Computed values

r2SCAN meta-GGA predicts that an ordered substitutional alloy with Sn occupying 1/2 of the Ge sites in Ge (Fd3̄m) (neutral GeSn supercell, space group F4̄3m, uniaxial tension along [111], all other stress components relaxed) has a minimum Ge–Sn distance at maximum stress among atoms that are neighbors in the unstrained crystal of 2.7 Å and a maximum Ge–Sn bond length at peak stress (bonds as defined in the unstrained crystal) of 3.03 Å.